Computed values

otherwise clean Si(001)-2×1, band of the antisymmetric Ge-Si stretch of SiH bonded to two Ge and Si (mixed with the motion of the slab's own bonds; one mode per cell) at the reacting site after the step SiH2* → SiH* + H* (bridging neighbouring atoms of two dimers in one row (Ge and Ge)), 2.4 nm² cell; r²SCAN+rVV10 (remark: the product may have lower forms); mean bond length ⟨r⟩ of the stretching bonds 2.394 angstrom; Cartesian force constant of the bonded pair projected onto the bond axis 6.7 eV/Å²; weight of the assigned motion in the band 57 %
α-cristobalite SiO2(101) surface with 4.9 single silanol groups per nm², band of the Si-O stretch of OH bonded to Si (mixed with the bend of OH bonded to Si; the lower in wavenumber of 2 such; one mode per cell) at the reacting site after the step O-HfCl2(OH)* + H2O → O-HfCl(OH)2* + HCl (earlier: HfCl4 binds at O-H and loses Cl as HCl, then H2O replaces the grafted group's Cl with OH, releasing HCl), computational cell 1.6 nm² in area; rev-vdW-DF2 (remark: the product may have lower forms); mean bond length ⟨r⟩ of the stretching bonds 1.628 angstrom
Ru(0001) with no preadsorbed species, band of the O-C stretch of CH2 bonded to O and Ru (mixed with the wag of CH2 bonded to O and Ru; one mode per cell) at the reacting site after the step OMe* → H2C=O* + H* (earlier: OMe is adsorbed alone), computational cell 1.0 nm² in area; r²SCAN+rVV10 (remark: the product may have lower forms); mean bond length ⟨r⟩ of the stretching bonds 1.398 angstrom; Cartesian force constant of the bonded pair projected onto the bond axis 19.4 eV/Å²; weight of the assigned motion in the band 72 %
hydroxylated monoclinic HfO2(-111), with 2.3 terminal OH and 2.3 bridging OH per nm², band of the Al-C stretch of CH3 bonded to Al (mixed with the skeletal bend at Al bonded to two C and two O; rock of CH3 bonded to Al; one mode per cell) at the reacting site after the step O-H* + AlMe3 → O-AlMe2* + CH4, 1.3 nm² cell; PBEsol (remark: the product may have lower forms); mean bond length ⟨r⟩ of the stretching bonds 1.958 angstrom
β-Si3N4(0001) with 6.0 NH2/nm² and 6.0 NH/nm², band of the symmetric C-H stretch of CH3 bonded to N (mixed with the C-H stretch of CH2 bonded to C and N; one mode per cell) at the reacting site before the step N-Hf(NH2)(NEtMe)2* + NH3 → N-Hf(NH2)2(NEtMe)* + HNEtMe (earlier: Hf(NEtMe)4 binds at N-H and loses NEtMe as HNEtMe, then NH3 replaces the grafted group's NEtMe with NH2, releasing HNEtMe), computational cell 1.5 nm² in area; r²SCAN+rVV10; mean bond length ⟨r⟩ of the stretching bonds 1.103 angstrom; Cartesian force constant of the bonded pair projected onto the bond axis 26.7 eV/Å²; weight of the assigned motion in the band 55 %
a-InGaZnO4 terminated by OH at an areal density of 6.9 nm⁻², band of the Ga-O stretch of O bonded to Ga and Si (mixed with the symmetric Si-C stretch of CH3 bonded to Si; Si-O stretch of O bonded to Ga and Si; one mode per cell) at the reacting site before the step O-H* + O-SiMe2(NMe2)* → (O)2SiMe2* + HNMe2 (earlier: SiMe2(NMe2)2 binds at O-H and loses NMe2 as HNMe2), computational cell 1.2 nm² in area; PBEsol (remark: one small patch, and a learned potential made the glass); mean bond length ⟨r⟩ of the stretching bonds 1.801 angstrom
Ir(111) with no preadsorbed species, band of the C-C stretch of CH bonded to two C and Ir (mixed with the C-C stretch of C bonded to three C; one mode per cell) at the reacting site after the step Pt(MeCp)Me3 → Pt(MeCp)Me2* + Me*, computational cell 1.0 nm² in area; PBEsol (remark: other bonds also changed, which the equation doesn't show; the product may have lower forms); mean bond length ⟨r⟩ of the stretching bonds 1.447 angstrom
Mo(110) with no preadsorbed species, band of the antisymmetric Si-F stretch of F bonded to Mo and Si (one mode per cell) at the reacting site before the step F* + SiF3* → SiF4 (earlier: SiF4 dissociates at its bond to F), computational cell 1.1 nm² in area; rev-vdW-DF2; mean bond length ⟨r⟩ of the stretching bonds 1.682 angstrom
hydroxylated α-Al2O3(0001) surface with 15.3 bridging OH groups per nm², band of the Mo-Cl stretch of Cl bonded to Mo (3 modes per cell) at the reacting site after the step O-H* + MoCl5 → O-MoCl4* + HCl, computational cell 1.4 nm² in area; r²SCAN+rVV10 (remark: the product may have lower forms); mean bond length ⟨r⟩ of the stretching bonds 2.336 angstrom; Cartesian force constant of the bonded pair projected onto the bond axis 9.6 eV/Å²